Simulation summary

With RPBE ΔSCF on r²SCAN+rVV10 geometries, we obtain for a Co atom (bonded to 7 C, and to 2 Co of the surface) of intact adsorbed CoCp(CO)2 on adsorbate-free Co (0001) facet (θ = 1.19 nm⁻²) (remark: its lab check passed, but had no case like this; less sure for a transition metal in a compound) a binding energy offset of the cobalt 2p3/2 photoemission peak from the substrate's own peak of 0.82 eV.
Calculations on O3 adsorbed on bare Au(111) (coverage 0.86 per nm², intact) with vdW-DF2 (remark: the same calculation in r2SCAN+rVV10 missed its lab check; the real surface's reconstruction is left out) yield an adsorption energy (negative if bound) of -1.28 eV.